Computed values

compound  symmetry  case  theory  remark  result
BaPbOS  R3m  -  RPBE  doubtful  m$_{h}$* (harmonic average over directions) 1.018 m_0
NbZrO$_{4}$  P$\bar{4}$m2  (110)-plane biaxial strain: -1%  DFT-PBE  -  DOS near E$_{F}$ (about ±0.2 eV) 0.647 states/eV per atom; strain-induced change in total energy 2.463 meV atom⁻¹; mean in-plane stress σ$_{∥}$ (positive = tensile) -3.447 GPa